compound; space group; system; method; remark; result
TaNb3S8; R-3m; -; r²SCAN; doubtful: it includes the strain energy of another functional's geometry; energy of mixing ΔE_mix (reference states: TaS2 and NbS2, both in space group R-3m) -2.611 meV atom⁻¹
SnCu2Te3; Cm; magnesium on the copper site, 1 in 10; HSE06; -; density of states within about 0.4 eV of the Fermi energy 0.211 states/eV per atom
Zn2Hg2MgTe5; R3m; (11-20) slab, 8.9 Å film; GGA-PBEsol; -; valence band maximum below the vacuum level 5.21 eV
Mo2V6Nb; C2/m; (001) slab, 8.7 Å film; r2SCAN+D3(BJ)-ATM+SOC; -; electron work function 3.71 eV
CsBH4; F-43m; (001) surface, 3.6 Å film; LDA; doubtful: it includes the strain energy of another functional's geometry; E_surf 0.15 J m⁻²
Cu4AuU; F-43m; zinc on the copper site, 25% Zn; r²SCAN; not the ground state; "density of states within about 0.4 eV of the Fermi energy 0.541 states/eV per atom; spin polarization near E_F 69.04 %; net spin magnetic moment per cell 2.097 Bohr magnetons; maximum spin magnetic moment on a single atom 2.039 Bohr magnetons"
NiAs-type IrSn; P63/mmc; (100) surface, 10.0 Å film; HSE06; -; electron work function 4.62 eV
NiCo2Y3; P4/mmm; (110) slab, 7.0 Å film; HSE06; -; magnetization M 0.22 μ_B/atom
NbK2Cl2Br4; C2/m; (001) slab, 5.9 Å film; PET-OMAD-S (machine-learned potential); -; E_surf 0.06 J m⁻²
Mo2VSnS8; P3m1; -; PBEsol+DMFT; -; "largest paramagnetic-state d-shell local moment at long times 0.557 Bohr magnetons; largest instantaneous d-shell magnetic moment 1.836 Bohr magnetons"
D019 InTi3; P6_3/mmc; arsenic on the indium site, 16.7% As; r²SCAN; -; density of states within about 0.4 eV of the Fermi energy 1.041 states/eV per atom
TaSnS4; C2/m; sheet, 5 layers; r2SCAN+D3(BJ); -; density of states within about 0.2 eV of the Fermi energy 0.391 states/eV per atom
Al4AgCu3O8; R-3m; -; GGA-PBEsol; -; ΔH_f -2.08 eV atom⁻¹
Ir8Ru; I4/mmm; (110) slab, 5.7 Å film; HISS; -; calculated band gap 0.00 eV
Ta2Zn3O8; C2/c; zirconium on the tantalum site, 1 in 4; r²SCAN; -; "net spin magnetic moment per cell 1 Bohr magnetons; maximum spin magnetic moment on a single atom 0.161 Bohr magnetons"
CsSrCl3; P4/mbm; (100) surface, 3.9 Å film; PET-OMAD-S (machine-learned potential); -; E_surf 0.25 J m⁻²